Computed values

DFT (r2SCAN) predicts that TaFeRu2 (Fm-3m) has a cell volume per atom of 14.5 Å³ per atom.
DFT (r2SCAN) predicts that Ca3YS4 (Pmmm) has a cell volume per atom of 22.3 Å³ per atom.
DFT (r2SCAN) predicts that BaSrBiInO6 (Pc) has a cell volume per atom of 14.7 Å³ per atom.
r2SCAN+rVV10 predicts that Sc2TeS2 (Immm) has a cell volume per atom of 24.8 Å³ per atom.